With RPBE, we obtain for the oxygen–vacancy complex (O_i–V_Mo) in Al8Mo3 (space group C2/m, No. 12) (V_Mo(4i), β = 101°) (remark: not checked against measurements) a defect formation energy relative to the lowest-energy O site at the Al-rich limit where a native defect becomes spontaneous of 0.30 eV, a defect formation energy relative to the lowest-energy O site at the Mo-rich limit where a native defect becomes spontaneous of 1.17 eV and an E_f − E_f,min for O sites at mid-range chemical potentials of 0.30 eV.
Calculations on the oxygen–vacancy complex (O_i–Vac_Al) in vanadium trialuminide (space group I4/mmm, No. 139) (Al vacancy at Wyckoff 2b, D0_22 structure) with RPBE (remark: not checked against measurements; it's magnetic in only some functionals) yield a defect formation energy relative to the lowest-energy O site at the Al-rich limit where a native defect becomes spontaneous of 2.96 eV, a defect formation energy relative to the lowest-energy O site at the V-rich limit where a native defect becomes spontaneous of 0.62 eV and an E_f − E_f,min for O sites at mid-range chemical potentials of 1.56 eV.